DFT results

Crystal, System, Functional, Remark, Adsorption energy (negative if bound) [eV]
SiCl₄ on an otherwise clean Nb(110) surface, "non-dissociative adsorption, θ = 0.81 nm⁻²", rev-vdW-DF2, "the same calculation in r2SCAN+rVV10 missed its lab check; at best metastable, as a reacted form is lower in r2SCAN+rVV10", -0.47